DFT results

## C14H11CdClN4S in P-1, triclinic
r²SCAN+rVV10 results
average Bader charge of Cd: 1.26 e
average Bader charge of C: 0.27 e
average Bader charge of N: -1.34 e
average Bader charge of H: 0.08 e
average Bader charge of S: 0.14 e
average Bader charge of Cl: -0.68 e